Computed values

compound  symmetry  system  method  remark  result
Si diffusion along the Σ5 (001) twist grain boundary in fcc Ir  -  -  r2SCAN  this method missed its lab check  migration barrier of the pair of substitutional Si and a vacancy on Ir sites (along [310]) 1.22 eV; migration barrier of the pair of substitutional Si and a vacancy on Ir sites (along [-130]) 1.22 eV
diamond(111) face saturated with one H per topmost C atom  -  C atom (in C6H18HfN3; bonded to 3 H and N; one of 6 alike) of the adsorbed product of the step C-H* + Hf(NMe2)4 → C-Hf(NMe2)3* + HNMe2, coverage 1.14 per nm²  HSE06 ΔSCF on r2SCAN+rVV10 geometries  its lab check passed, but had no case like this; the product may have lower forms  core-level C 1s binding energy (from the vacuum level of the adsorbate-free surface, calibrated to one measured line) 290.33 eV; core-level C 1s binding-energy shift (relative to the substrate's own line) 2.10 eV
tetragonal (P42/nmc) ZrO2 with Ga on 3.12% of the cation sites and V on 3.12% of the cation sites  -  stress-free, one quasi-random Zr30GaVO64 cell  r2SCAN+rVV10  this method missed its lab check  mean static permittivity (at fixed strain) 42.5; lowest principal static permittivity (at fixed strain) 19.7; middle principal static permittivity (at fixed strain) 53.0; highest principal static permittivity (at fixed strain) 54.7
β-Ga2O3  C2/m  Cl on O's site next to Zn on Ga's site, charge +1, spin 1/2, on the Ga site with 4 O at a mean 1.84 Å and the O site with 3 Ga at a mean 1.91 Å, about C1 symmetry  HSE06  -  net spin on all the Cl atoms 0.00 electrons; net spin on all the Ga atoms -0.02 electrons; net spin on all the O atoms 1.02 electrons; net spin on all the Zn atoms 0.00 electrons
Al(N(CH3)2)3 adsorbed on Al/Cu-terminated η2-CuAl(001) (axes b < c < a)  -  -  rev-vdW-DF2  this method missed its lab check  adsorption energy (negative if bound) -3.02 eV; formation energy (against Al(s), CH4(g), NH3(g) and H2(g)) 1.95 eV
an isolated pair of neutral Sc and Ba atoms  -  lowest electronic state found, head-on collision, by centre-of-mass energy  scalar-relativistic CCSD(T)  not checked against measurements; less sure, as one determinant describes the pair poorly  distance of closest approach (at 1 eV) 2.528 Å; distance of closest approach (at 3 eV) 2.170 Å; distance of closest approach (at 10 eV) 1.814 Å
RP-structured Ba4Ti3O10  -  (001) film at +2% biaxial strain, space group Fmm2, the ideal Ruddlesden-Popper cell's axes a ≤ b, single domain at 0 K and fixed strain  LDA  the same calculation in r2SCAN+rVV10 missed its lab check; the cell is polar, so this may be a frozen ferroelectric's response  lowest principal static permittivity 28.6; middle principal static permittivity 30.9; highest principal static permittivity 49.4
splitting of surface-bound AlI3 into surface-bound AlI2 and I on the Al/Ir-terminated (110) face of IrAl already carrying 2.9 CH2CHCH2 adsorbates per square nanometer  -  1.02 nm² cell  RPBE//rev-vdW-DF2  the saddle has no imaginary mode on a rigid slab  activation barrier from the adsorbed reactant 0.41 eV; energy of the transition state relative to the gas-phase reactant -0.21 eV; energy of the transition state less that on the clean surface, both relative to the gas 1.69 eV